Computed values

Q: What does MACE-MPA-0 (machine-learned potential) give for hexagonal MoRuGe in P-6m2, no. 187?
A: The shear modulus (Hill average) is 62.84 GPa, the Young's modulus (Hill average) is 176.4 GPa, the elastic constant C11 is 441.6 GPa, the elastic constant C12 is 350.4 GPa, the elastic constant C13 is 171.5 GPa and the elastic constant C33 is 481.1 GPa.

Q: What does PET-OMat-S (machine-learned potential) give for monoclinic Hf<sub>2</sub>TiN<sub>2</sub> in C2/m, no. 12?
A: The shear modulus (Hill average) is 110.2 GPa, the Young's modulus (Hill average) is 279.2 GPa, the Poisson's ratio (Hill average) is 0.266, the longitudinal speed of sound in a polycrystal is 5.627 km/s, the transverse speed of sound in a polycrystal is 3.175 km/s and the elastic Debye temperature is 445.5 K.